Formula & Symmetry & Theory & Pugh's ratio B/G & Longitudinal sound velocity [km/s] & Transverse speed of sound [km/s] & Debye sound velocity v_D [km/s] & Debye temperature [K] & Minimum lattice thermal conductivity [W m⁻¹ K⁻¹] \\
\hline
In2Se3 & C2/m & r2SCAN+rVV10 & 1.63 & 3.62 & 2.11 & 2.34 & 235 & 0.50 \\